{"compound": "a-Ti72N18O10", "system": "prepared by the melt-quenching technique", "method": "r2SCAN on PBEsol geometries", "remark": "a learned potential made the glass", "density of states at the Fermi level [states/(eV atom)]": 0.77}
{"compound": "amorphous In-Ga-Zn-O (In:Ga:Zn = 1:3:2)", "system": "O atom (bonded to 1 Ga and 2 Zn; 3.50 Å from the defect) at an O vacancy (charge 0; the missing O was bonded to 2 Ga and 1 Zn; nearest metals Ga at 1.5 Å, Ga at 1.6 Å, Zn at 1.9 Å, Ga at 3.5 Å and Zn at 3.5 Å)", "method": "LAK on r2SCAN geometries", "remark": "such values missed their lab check; a learned potential made the glass", "quadrupole coupling C_Q of ¹⁷O [MHz]": 3.93}
{"compound": "AuAl2 (purple gold)", "space_group": "Fm-3m", "system": "free-standing [100] NW (diameter 0.96 nm), 24 atoms per unit cell, composition Al16Au8", "method": "DFT (r2SCAN)", "mean change in bond length on relaxing from the ideal cut [%]": -0.6, "largest distance between nuclei across the wire [Å]": 8.6}
{"compound": "O vacancy near the a-Al2O3/ZnO(11-20) interface", "system": "3.8 Å into the ZnO from interface 1, at a site bonded to 4 Zn, Fermi level at the VBM of ZnO, against O2 molecules", "method": "DFT (r2SCAN)", "remark": "one site in one model; not checked against measurements", "formation energy (charge +2) [eV]": 2.66, "formation energy (charge +1) [eV]": 3.74, "formation energy (charge 0) [eV]": 4.13}
{"compound": "amorphous In-Ga-Zn-O (In:Ga:Zn = 2:3:1)", "system": "O atom (bonded to 1 In and 3 Ga at 1.86 to 2.31 Å), defect-free quenched configuration #8", "method": "r2SCAN with semicore states", "remark": "such values missed their lab check; a learned potential made the glass", "quadrupole coupling C_Q of ¹⁷O [MHz]": 3.32}
{"compound": "isolated slab with 4 metal-atom layers built from bulk ferroelectric Pca21 Hf0.5Zr0.5O2 in the (010) orientation", "system": "polar c axis, layer-by-layer Hf/Zr ordering, no adsorbates", "method": "r2SCAN on r2SCAN+rVV10 geometries", "remark": "not checked against measurements; it may have no barrier to the lower form; only metastable", "surface energy (mean of both faces) [J/m2]": 1.9, "energy relative to the bulk monoclinic (P21/c) phase [meV per cation]": 860.4, "magnitude of the difference between its faces' vacuum levels [eV]": 0.00}
{"compound": "amorphous In-Zn oxide (In:Zn = 1:5)", "system": "O atom (bonded to 2 In and 2 Zn; 3.12 Å from the defect) at an O vacancy holding one H (charge +1; as H on metal; the missing O was bonded to 2 In and 1 Zn; nearest metals Zn at 2.0 Å, In at 2.1 Å, In at 2.5 Å, Zn at 2.8 Å and Zn at 3.2 Å)", "method": "DFT (r2SCAN)", "remark": "not checked against measurements; a learned potential made the glass; without the cell's charged background, about 0.2 eV higher per unit of positive charge; with the core hole its sign may differ", "initial-state O 1s binding-energy shift (relative to its element's mean in the defect-free film) [eV]": 0.71, "initial-state O 1s binding-energy shift (relative to the same atom without the defect) [eV]": 0.15}
{"compound": "bare Ir(111) surface", "system": "band of the bend of CH bonded to two C and Pt (mixed with the bend of CH bonded to two C and Ir; the 4th highest in wavenumber of 4 such; one mode per cell) at the reacting site after the step Pt(MeCp)Me3 → Pt(MeCp)Me2* + Me*, 1.0 nm² surface cell", "method": "rev-vdW-DF2", "remark": "not checked against measurements; other bonds also changed, which the equation doesn't show; the product may have lower forms", "infrared intensity (per cell, field normal to the surface) [km/mol]": 1.8}
{"compound": "Re at the coincidence interface of Mo(110) with N-terminated wurtzite AlN(000-1)", "system": "one solute atom per 0.84 nm², matched at 6:5 surface cells, rotated by 19.5°, AlN strained by 1.4% and -0.6%", "method": "DFT (PBEsol)", "remark": "the same calculation in r2SCAN missed its lab check; an idealized interface, with no sites tried inside the AlN", "Rice-Wang change in the work of separation per solute atom (negative if embrittling) (solute on the Mo fracture surface) [eV]": 0.07}
{"compound": "the aqueous cleavage of the Ge-Si bond of GeH(OH)2-SiH3 (a cluster model of SiGe) by acid hydrolysis with H3O⁺", "system": "3 further explicit waters, etchant at 1 mol/L, dissociative path", "method": "PBE0-D3(BJ)/SMD//B3LYP-D4", "remark": "this method missed its lab check; no saddle was found, so a constrained structure stands in for it; probably too high, as the hydronium must stay beside the bond", "Gibbs energy of the second transition state relative to the separated reactants (Ge-O forms, 25 °C) [kJ/mol]": 146.9}
{"compound": "2H-WSe2 (P63/mmc) with a substitutional Te_Se density of 6.7×10²⁰ cm⁻³ (2.08% of the Se sublattice)", "system": "bulk layered material, ordered neutral dopants, lattice constants fixed at pristine r2SCAN+rVV10 values, SOC neglected", "method": "TASK on r2SCAN+rVV10 geometries", "remark": "not checked against measurements", "dopant scattering potential for electrons (rms matrix element times cell volume, between states 0.64 Å⁻¹ apart and 0.01 eV from the band edge) [eV Å³]": 14}
{"compound": "[Pt(SO4)(OH)(H2O)2]⁻(aq)", "system": "square planar, singlet, ligand bound by 1 sulfuryl O; ligand, in any protonation state: sulfate", "method": "ωB97M-V/SMD//B3LYP-D4 with no outer waters", "HOMO energy [eV]": -8.842, "LUMO energy (may be a diffuse state) [eV]": 0.629, "continuum solvation energy [kJ/mol]": -391.8, "dipole moment (about the center of mass) [D]": 20.37}
{"compound": "2H-WSe2", "space_group": "P63/mmc", "system": "N on Se's site next to P on Se's site, 2H polytype, at the measured lattice, charge 0, C1 symmetry, local vibrational mode: the 3rd highest of 7", "method": "DFT (r2SCAN)", "share of the mode's kinetic energy (on the defect's N)": 0.96, "share of the mode's kinetic energy (on a W 2.02 Å from the defect's N)": 0.02, "angle of the motion from the c axis (for the defect's N) [degrees]": 75}
{"compound": "TiAl (titanium monoaluminide)", "space_group": "P4/mmm", "system": "freestanding 3.01 nm (111) film, 13 atomic layers thick, transport along [1-10] at 300 K, indices refer to the four-atom unit cell", "method": "DFT (r2SCAN)", "remark": "not checked against measurements; magnetic here, unlike the bulk, perhaps spuriously; functionals differ widely on its moments", "ballistic conductance per width [G₀/nm]": 20.4, "ballistic conductance per cross-sectional area [×10¹⁵ S/m²]": 0.526, "ratio to the bulk's ballistic conductance per area": 0.626, "ratio to the bulk's conductivity (at the same constant relaxation time)": 0.476, "share of the ballistic conductance in the majority spin channel [%]": 48}
{"compound": "amorphous indium zinc oxide with an atomic In:Zn ratio of 1:2", "system": "O atom (bonded to 2 In and 2 Zn; 3.37 Å from the defect) at interstitial H (charge +1; as a hydroxyl; nearest metals Zn at 2.4 Å, Zn at 2.5 Å, Zn at 2.6 Å, Zn at 2.7 Å and In at 2.7 Å)", "method": "HSE06 on r2SCAN geometries", "remark": "such values missed their lab check; a learned potential made the glass; the sign means little, as η is near 1", "quadrupole coupling C_Q of ¹⁷O [MHz]": 1.86}
{"compound": "argutite (germanium oxide)", "system": "K-on-Ge substitution, each chemical potential set to the energy per atom of the pure element", "method": "hybrid DFT (HSE06)", "remark": "not checked against measurements", "formation energy with Fermi level in mid gap [eV]": 10.11, "most stable charge with Fermi level in mid gap [e]": -3, "formation energy with Fermi level at valence band top (charge +2) [eV]": 9.78, "formation energy with Fermi level at valence band top (charge -1) [eV]": 12.48, "formation energy with Fermi level at valence band top (charge -2) [eV]": 14.01, "formation energy with Fermi level at valence band top (charge -3) [eV]": 15.78}
{"compound": "α-cristobalite SiO2(101) surface with 4.9 single silanol groups per nm²", "system": "band of the Si-O stretch of OH bonded to Si (the lower in wavenumber of 2 such; one mode per cell) at the reacting site after the step O-H* + SiMe2(NMe2)2 → O-SiMe(NMe2)2* + CH4, 1.6 nm² surface cell", "method": "DFT (PBEsol)", "remark": "not checked against measurements; the product may have lower forms; rough, from few k-points", "infrared intensity (per cell, summed over both in-plane directions) [km/mol]": 64}
{"compound": "sinoite (disilicon dinitride oxide)", "system": "Bi-on-Si substitution, total magnetic moment 0 μB for q = -1 and 1 μB for q = -2", "method": "HISS", "remark": "it has rearranged away from the named sites; one charge is never the lowest (negative U); this method missed its lab check", "transition level above valence band (-1/-2) [eV]": 6.66, "transition level below conduction band (-1/-2) [eV]": 0.77}
{"compound": "Pt-site Hf in free-standing 1T-PtSe2 single layer", "method": "r2SCAN+rVV10", "most stable charge with Fermi level in mid gap [e]": 0.00}
{"compound": "Mo2C (molybdenum hemicarbide)", "space_group": "Pbcn", "system": "Be interstitial migration, cell edges ordered a < c < b", "method": "DFT (r2SCAN)", "Bader charge of Be (at the transition state) [e]": 1.47, "magnetic moment of Be (at the transition state) [μB]": 0, "relaxation volume (at the transition state) [Å³]": 7.9, "shortest Be-C distance (at the transition state) [Å]": 1.80, "shortest Be-Mo distance (at the transition state) [Å]": 2.11}
{"compound": "V2N (divanadium nitride)", "space_group": "P-31m", "system": "Pt-on-vanadium substitution, rich limits from the elemental reference phases or the onset of spontaneous vacancy formation, neglecting secondary compound phases", "method": "optB86b-vdW on r2SCAN geometries", "remark": "not checked against measurements", "solution energy (V-rich, Pt from bulk Pt) [eV]": 3.11, "solution energy (N-rich, Pt from bulk Pt) [eV]": 1.47}
{"compound": "hafnon (hafnium orthosilicate)", "system": "complex of a vacancy on the O sublattice and a F-on-O substitution, charge 0, spin 1/2, about Cs symmetry, nucleus: O with 1 Si at 1.63 Å and 2 Hf at 2.12 to 2.25 Å, 3.03 Å from the atom with the most spin, mean of 2 alike", "method": "r2SCAN on HSE06 geometries", "remark": "this charge is never the stable one; the sign means little, as η is near 1", "quadrupole coupling eQVzz/h of ¹⁷O [MHz]": -2.70}
{"compound": "AlI3/Al-terminated θ-CuAl2(001) with 2.2 hfac nm⁻² preadsorbed", "system": "1.83 nm² cell, hfac: hexafluoroacetylacetonate", "method": "RPBE//rev-vdW-DF2", "remark": "the same calculation in rev-vdW-DF2 missed its lab check on clean surfaces; the surface itself rearranges; the layer rearranges into a higher form than its reference, and a lower one may exist; an adsorbed state may be short-lived; the layer has a lower arrangement that the search missed; the search may have missed a lower arrangement of the layer; the clean surface's cell may differ in width; it binds differently on the clean surface", "change in adsorption energy from the clean surface (positive if weaker) [eV]": 2.18}
{"compound": "amorphous InGaZnO4 surface model (OH coverage = 6.9 nm⁻²)", "system": "band of the antisymmetric deformation of CH3 bonded to Al (4 modes per cell) at the reacting site before the step O-H* + O-AlMe2* → (O)2AlMe* + CH4 (earlier: AlMe3 monomer binds at O-H and loses Me as CH4), 1.2 nm² surface cell", "method": "r2SCAN+rVV10", "remark": "such values missed their lab check in r2SCAN+rVV10; one small patch, and a learned potential made the glass; noisy force constants", "harmonic wavenumber (intensity-weighted mean) [cm-1]": 1453, "harmonic wavenumber with D in place of H [cm-1]": 1050}